First-principles data

crystal & case & functional & remark & result \\
\hline
neutral Tc atom interacting with a neutral Os atom in vacuum & energy: CM frame, scattering: classical, potential: repulsive part, state: lowest found & scalar-relativistic r²SCAN & not checked against measurements & σ$_{MT}$(E = 100 eV) 4.73 Å²; σ$_{MT}$(E = 300 eV) 3.26 Å²; σ$_{MT}$(E = 1000 eV) 1.96 Å²; σ$_{MT}$(E = 3000 eV) 1.11 Å² \\
Sb in place of one Si atom in the top plane of the Si-terminated ZrSi2(021) surface & axes c < a < b & rev-vdW-DF2 & - & Δz of Sb from the topmost clean-surface atoms (positive outward) 0.39 Å; displacement Δr of Sb from its nominal lattice site 0.39 Å; d$_{min}$(Sb–Si) 2.68 Å; d$_{min}$(Sb–Zr) 3.04 Å; AIM atomic charge q_Sb -0.59 e; maximum displacement of the host atoms 0.07 Å \\
gaseous Zn(iPr)2 & name: diisopropylzinc & ωB97M-V//ωB97X-D3(BJ) & the ion is at best metastable & Zn 4s character of the excess-electron orbital in the relaxed anion 31 %; C 2p character of the excess-electron orbital in the relaxed anion 15 %; C 2s character of the excess-electron orbital in the relaxed anion 7 %; share of the attached electron's orbital in the relaxed anion not accounted for by the isolated atoms' occupied shells 45 %; RMS radius of the excess-electron orbital in the relaxed anion 2.8 Å \\
a 4-atom Ti cluster on Cu(100) & lowest form found, unreacted with the surface & RPBE & the same calculation in r2SCAN+rVV10 missed its lab check; its magnetic state differs between methods & island binding energy per atom with respect to well-separated adatoms (> 0 if bound) 0.80 eV; dissociation energy for loss of one atom as an isolated adatom 1.11 eV; formation energy per metal atom (reference: bulk metal) 0.94 eV; cluster binding energy per atom with respect to atoms in vacuum (> 0 if bound) 3.87 eV; energy required to break up into separate 2- and 2-atom clusters on the surface 1.43 eV \\
gas-phase dissociation C3H6 → allyl + H & parent molecule: propene, allyl: allyl radical & CCSD(T)//ωB97X-D3(BJ) & not checked against measurements & bond dissociation energy (BDE) at 0 K 3.72 eV \\
interstitial H in non-crystalline Ga-Zn oxide of metal ratio Ga:Zn = 1:1 & simulation cell of 162 atoms, sample ID 2 & DD-PBE0 + transition-state theory with r²SCAN prefactors & a learned potential made the glass; the activation energy is too high, to judge by measurements & log₁₀(D / cm² s⁻¹) at 100 °C for E$_F$ = E$_{CBM}$, including trapping at q = -1 -30.4; log₁₀(D / cm² s⁻¹) at 200 °C for E$_F$ = E$_{CBM}$, including trapping at q = -1 -24.3; log₁₀(D / cm² s⁻¹) at 300 °C for E$_F$ = E$_{CBM}$, including trapping at q = -1 -20.3; log₁₀(D / cm² s⁻¹) at 400 °C for E$_F$ = E$_{CBM}$, including trapping at q = -1 -17.4 \\
neutral C atom interacting with a neutral I atom in vacuum & most stable electronic state found, E = 0 for the dissociated atoms & scalar-relativistic PBE0 & not checked against measurements & interatomic potential at 0.2 Å 6047.4 eV; interatomic potential at 0.25 Å 3756.9 eV; interatomic potential at 0.3 Å 2473.9 eV; interatomic potential at 0.35 Å 1721.6 eV; interatomic potential at 0.4 Å 1248.6 eV; interatomic potential at 0.45 Å 925.9 eV \\
aqueous conversion of [NiCl2(OH)(H2O)3]⁻ (octahedral, triplet) to [NiCl2(OH)(H2O)]⁻ (tetrahedral, triplet) & equation balanced using liquid H2O & ωB97M-V/SMD//B3LYP-D4 with no outer waters & not checked against measurements & ΔG° at 25 °C 0.4 kJ/mol \\